r2SCAN run on amorphous Ga-Zn oxide (Ga:Zn = 1:2), Zn atom (bonded to 4 O; 3.74 Å from the defect) at interstitial H (charge -1; as H on metal; nearest metals Zn at 1.7 Å, Ga at 1.7 Å, Zn at 2.7 Å, Zn at 3.0 Å and Zn at 3.1 Å) (remark: not checked against measurements; a learned potential made the glass; usually not the lowest form at this charge; without the cell's charged background, about 0.2 eV higher per unit of positive charge; with the core hole its sign may differ) finished: initial-state Zn 1s binding-energy shift (relative to its element's mean in the defect-free film) = 0.14 eV, initial-state Zn 1s binding-energy shift (relative to the same atom without the defect) = -0.13 eV
r2SCAN run on gallium zinc oxide (amorphous, 1 Ga per 5 Zn), Zn atom (bonded to 4 O; 3.67 Å from the defect) (the lower in shift of 2 such) at an O vacancy (charge +2; the missing O was bonded to 2 Ga and 1 Zn; nearest metals Ga at 1.9 Å, Zn at 2.2 Å, Zn at 3.3 Å, Zn at 3.5 Å and Zn at 3.5 Å) (remark: not checked against measurements; a learned potential made the glass; includes a lasting rearrangement of the glass; without the cell's charged background, about 0.2 eV higher per unit of positive charge; with the core hole its sign may differ) finished: initial-state Zn 1s binding-energy shift (relative to its element's mean in the defect-free film) = -0.16 eV, initial-state Zn 1s binding-energy shift (relative to the same atom without the defect) = -0.04 eV
r2SCAN run on amorphous InGaZnO4 of low density (5.53 g/cm³), Zn atom (bonded to 4 O; 3.47 Å from the defect) at an O vacancy with one H 4.3 Å away (charge +1; as H on metal; the missing O was bonded to 3 Ga and 1 Zn; the metals nearest to the vacant site are Ga at 2.1 Å, Zn at 2.2 Å, Ga at 2.4 Å, Ga at 2.5 Å and Ga at 3.1 Å) (remark: not checked against measurements; a learned potential made the glass; the structure isn't a minimum in HSE06; without the cell's charged background, about 0.2 eV higher per unit of positive charge; with the core hole its sign may differ) finished: initial-state Zn 1s binding-energy shift (relative to its element's mean in the defect-free film) = 0.44 eV, initial-state Zn 1s binding-energy shift (relative to the same atom without the defect) = 0.27 eV
r2SCAN run on amorphous In-Ga-Zn-O (In:Ga:Zn = 3:2:1), Zn atom (bonded to 4 O and 1 H; to 4 O without the defect; 1.83 Å from the defect) at an O vacancy holding one H (charge -1; as H on metal; the missing O was bonded to 1 In, 1 Ga and 1 Zn; nearest metals Zn at 1.9 Å, Ga at 1.9 Å, In at 2.2 Å, Ga at 3.2 Å and In at 3.7 Å) (remark: not checked against measurements; a learned potential made the glass; metals trap two of the electrons, and in HSE06 such forms are almost never as stable as charge +1; without the cell's charged background, about 0.2 eV higher per unit of positive charge; with the core hole its sign may differ) finished: initial-state Zn 1s binding-energy shift (relative to its element's mean in the defect-free film) = 0.57 eV, initial-state Zn 1s binding-energy shift (relative to the same atom without the defect) = 0.25 eV
r2SCAN run on amorphous In-Zn oxide (In:Zn = 1:2), Zn atom (bonded to 4 O; 2.83 Å from the defect) at interstitial H (charge -1; as a hydroxyl; nearest metals Zn at 2.5 Å, Zn at 2.7 Å, In at 2.8 Å, Zn at 2.8 Å and In at 3.1 Å) (remark: not checked against measurements; a learned potential made the glass; it may ionize in a larger cell; metals trap two of the electrons, and in HSE06 such forms are almost never as stable as charge +1; includes a lasting rearrangement of the glass; without the cell's charged background, about 0.2 eV higher per unit of positive charge; with the core hole its sign may differ) finished: initial-state Zn 1s binding-energy shift (relative to its element's mean in the defect-free film) = 0.26 eV, initial-state Zn 1s binding-energy shift (relative to the same atom without the defect) = -0.01 eV
r2SCAN run on indium zinc oxide (amorphous, 5 In per 1 Zn), Zn atom (bonded to 5 O; 3.72 Å from the defect) at an O vacancy (charge +2; the missing O was bonded to 4 In; nearest metals In at 2.3 Å, In at 2.7 Å, In at 2.7 Å, In at 2.8 Å and In at 3.4 Å) (remark: not checked against measurements; a learned potential made the glass; without the cell's charged background, about 0.2 eV higher per unit of positive charge; with the core hole its sign may differ) finished: initial-state Zn 1s binding-energy shift (relative to its element's mean in the defect-free film) = 0.10 eV, initial-state Zn 1s binding-energy shift (relative to the same atom without the defect) = -0.15 eV
r2SCAN run on gallium zinc oxide (amorphous, 5 Ga per 1 Zn), Zn atom (neighbours O at 1.88, 1.91, 2.01 and 2.31 Å; nearest metal Ga at 2.89 Å; 2.7 Å from the defect) at interstitial H (charge +1; as a hydroxyl; nearest metals Ga at 2.4 Å, Ga at 2.4 Å, Ga at 2.6 Å, Zn at 2.7 Å and Zn at 3.1 Å) (remark: not checked against measurements; a learned potential made the glass; without the cell's charged background, about 0.2 eV higher per unit of positive charge; with the core hole its sign may differ) finished: initial-state Zn 1s binding-energy shift (relative to its element's mean in the defect-free film) = 0.88 eV, initial-state Zn 1s binding-energy shift (relative to the same atom without the defect) = 0.98 eV
r2SCAN run on indium zinc oxide (amorphous, 1 In per 1 Zn), Zn atom (bonded to 4 O; 3.41 Å from the defect) at an O vacancy (charge 0; the missing O was bonded to 1 In and 2 Zn; nearest metals Zn at 1.4 Å, Zn at 1.7 Å, In at 1.9 Å, Zn at 3.4 Å and Zn at 3.5 Å) (remark: not checked against measurements; a learned potential made the glass; with the core hole its sign may differ) finished: initial-state Zn 1s binding-energy shift (relative to its element's mean in the defect-free film) = -0.25 eV, initial-state Zn 1s binding-energy shift (relative to the same atom without the defect) = -0.06 eV
r2SCAN run on gallium zinc oxide (amorphous, 2 Ga per 1 Zn), Zn atom (bonded to 4 O and 1 H; to 5 O without the defect; 1.78 Å from the defect) at an O vacancy holding two H (charge +2; as one H on metal and a hydroxyl; the missing O was bonded to 2 Ga and 2 Zn; nearest metals Ga at 1.7 Å, Ga at 2.3 Å, Zn at 2.4 Å, Zn at 2.5 Å and Ga at 3.5 Å) (remark: not checked against measurements; a learned potential made the glass; without the cell's charged background, about 0.2 eV higher per unit of positive charge; with the core hole its sign may differ) finished: initial-state Zn 1s binding-energy shift (relative to its element's mean in the defect-free film) = 0.58 eV, initial-state Zn 1s binding-energy shift (relative to the same atom without the defect) = 0.46 eV
r2SCAN run on amorphous In-Ga-Zn oxide (In:Ga:Zn = 1:3:6), Zn atom (bonded to 4 O; to 5 O without the defect; 3.78 Å from the defect) at an O vacancy with one H 4.0 Å away (charge -1; as H on metal; the missing O was bonded to 2 Ga and 2 Zn; the metals nearest to the vacant site are Ga at 1.3 Å, Zn at 1.8 Å, Zn at 2.0 Å, Zn at 3.1 Å and Ga at 3.6 Å) (remark: not checked against measurements; a learned potential made the glass; metals trap two of the electrons, and in HSE06 such forms are almost never as stable as charge +1; includes a lasting rearrangement of the glass; without the cell's charged background, about 0.2 eV higher per unit of positive charge; with the core hole its sign may differ) finished: initial-state Zn 1s binding-energy shift (relative to its element's mean in the defect-free film) = -0.20 eV, initial-state Zn 1s binding-energy shift (relative to the same atom without the defect) = -0.10 eV
r2SCAN run on indium zinc oxide (amorphous, 1 In per 5 Zn), Zn atom (bonded to 4 O; to 5 O without the defect; 2.29 Å from the defect) at interstitial H (charge -1; as a hydroxyl; nearest metals Zn at 2.3 Å, Zn at 2.3 Å, Zn at 2.5 Å, Zn at 2.5 Å and In at 2.6 Å) (remark: not checked against measurements; a learned potential made the glass; it may ionize in a larger cell; metals trap two of the electrons, and in HSE06 such forms are almost never as stable as charge +1; without the cell's charged background, about 0.2 eV higher per unit of positive charge; with the core hole its sign may differ) finished: initial-state Zn 1s binding-energy shift (relative to its element's mean in the defect-free film) = -0.10 eV, initial-state Zn 1s binding-energy shift (relative to the same atom without the defect) = 0.18 eV
r2SCAN run on amorphous In-Ga-Zn-O (In:Ga:Zn = 2:1:2), Zn atom (bonded to 4 O; 3.70 Å from the defect) at an O vacancy holding two H (charge 0; as two H on metals; the missing O was bonded to 1 In, 1 Ga and 1 Zn; nearest metals Ga at 1.7 Å, Zn at 2.1 Å, In at 2.2 Å, Zn at 3.4 Å and Ga at 3.5 Å) (remark: not checked against measurements; a learned potential made the glass; with the core hole its sign may differ) finished: initial-state Zn 1s binding-energy shift (relative to its element's mean in the defect-free film) = 0.04 eV, initial-state Zn 1s binding-energy shift (relative to the same atom without the defect) = -0.09 eV
r2SCAN run on indium zinc oxide (amorphous, 1 In per 3 Zn), Zn atom (bonded to 5 O; 3.48 Å from the defect) at an O vacancy with one H 2.5 Å away (charge -1; as H on metal; the missing O was bonded to 1 In and 3 Zn; the metals nearest to the vacant site are Zn at 1.5 Å, Zn at 1.7 Å, In at 2.1 Å, Zn at 2.1 Å and Zn at 3.1 Å) (remark: not checked against measurements; a learned potential made the glass; it may ionize in a larger cell; metals trap two of the electrons, and in HSE06 such forms are almost never as stable as charge +1; without the cell's charged background, about 0.2 eV higher per unit of positive charge; with the core hole its sign may differ) finished: initial-state Zn 1s binding-energy shift (relative to its element's mean in the defect-free film) = -0.38 eV, initial-state Zn 1s binding-energy shift (relative to the same atom without the defect) = -0.24 eV
r2SCAN run on amorphous In-Ga-Zn-O (In:Ga:Zn = 5:1:6), Zn atom (bonded to 4 O; 2.04 Å from the defect) at an O vacancy holding two H (charge +2; as one H on metal and a hydroxyl; the missing O was bonded to 4 Zn; nearest metals Zn at 1.9 Å, Zn at 1.9 Å, Zn at 2.0 Å, Zn at 2.0 Å and Ga at 3.6 Å) (remark: not checked against measurements; a learned potential made the glass; without the cell's charged background, about 0.2 eV higher per unit of positive charge; with the core hole its sign may differ) finished: initial-state Zn 1s binding-energy shift (relative to its element's mean in the defect-free film) = 0.56 eV, initial-state Zn 1s binding-energy shift (relative to the same atom without the defect) = 0.86 eV
r2SCAN run on amorphous In-Ga-Zn oxide (In:Ga:Zn = 2:1:3), Zn atom (bonded to 4 O; 3.27 Å from the defect) at an O vacancy (charge 0; the missing O was bonded to 1 In, 1 Ga and 1 Zn; nearest metals Ga at 1.7 Å, Zn at 1.7 Å, In at 2.2 Å, In at 3.0 Å and Zn at 3.3 Å) (remark: not checked against measurements; a learned potential made the glass; with the core hole its sign may differ) finished: initial-state Zn 1s binding-energy shift (relative to its element's mean in the defect-free film) = -0.01 eV, initial-state Zn 1s binding-energy shift (relative to the same atom without the defect) = -0.10 eV
r2SCAN run on amorphous In-Ga-Zn-O (In:Ga:Zn = 1:1:2), Zn atom (bonded to 4 O; to 5 O without the defect; 2.42 Å from the defect) at an O vacancy (charge +2; the missing O was bonded to 1 In, 1 Ga and 1 Zn; nearest metals In at 2.2 Å, Ga at 2.3 Å, Zn at 2.4 Å, Zn at 3.2 Å and Zn at 3.3 Å) (remark: not checked against measurements; a learned potential made the glass; without the cell's charged background, about 0.2 eV higher per unit of positive charge; with the core hole its sign may differ) finished: initial-state Zn 1s binding-energy shift (relative to its element's mean in the defect-free film) = 0.19 eV, initial-state Zn 1s binding-energy shift (relative to the same atom without the defect) = 0.32 eV
r2SCAN run on gallium zinc oxide (amorphous, 1 Ga per 1 Zn), Zn atom (bonded to 4 O; 2.90 Å from the defect) at an O vacancy holding two H (charge +2; as one H on metal and a hydroxyl; the missing O was bonded to 2 Ga and 1 Zn; nearest metals Ga at 1.5 Å, Zn at 2.4 Å, Ga at 2.5 Å, Zn at 3.1 Å and Zn at 3.3 Å) (remark: not checked against measurements; a learned potential made the glass; without the cell's charged background, about 0.2 eV higher per unit of positive charge; with the core hole its sign may differ) finished: initial-state Zn 1s binding-energy shift (relative to its element's mean in the defect-free film) = 0.00 eV, initial-state Zn 1s binding-energy shift (relative to the same atom without the defect) = 0.20 eV
r2SCAN run on amorphous In-Ga-Zn-O (In:Ga:Zn = 2:1:1), Zn atom (bonded to 4 O; 3.30 Å from the defect) at an O vacancy with one H 2.9 Å away (charge -1; as H on metal; the missing O was bonded to 2 In, 1 Ga and 1 Zn; the metals nearest to the vacant site are Ga at 1.6 Å, In at 1.9 Å, Zn at 2.3 Å, In at 2.3 Å and Zn at 3.0 Å) (remark: not checked against measurements; a learned potential made the glass; it may ionize in a larger cell; metals trap two of the electrons, and in HSE06 such forms are almost never as stable as charge +1; without the cell's charged background, about 0.2 eV higher per unit of positive charge; with the core hole its sign may differ) finished: initial-state Zn 1s binding-energy shift (relative to its element's mean in the defect-free film) = 0.05 eV, initial-state Zn 1s binding-energy shift (relative to the same atom without the defect) = -0.03 eV
r2SCAN run on indium zinc oxide (amorphous, 2 In per 1 Zn), Zn atom (bonded to 4 O; 3.53 Å from the defect) at an O vacancy holding one H (charge +1; as H on metal; the missing O was bonded to 4 In; nearest metals In at 1.9 Å, In at 2.4 Å, In at 2.4 Å, In at 2.8 Å and Zn at 3.5 Å) (remark: not checked against measurements; a learned potential made the glass; without the cell's charged background, about 0.2 eV higher per unit of positive charge; with the core hole its sign may differ) finished: initial-state Zn 1s binding-energy shift (relative to its element's mean in the defect-free film) = -0.14 eV, initial-state Zn 1s binding-energy shift (relative to the same atom without the defect) = -0.04 eV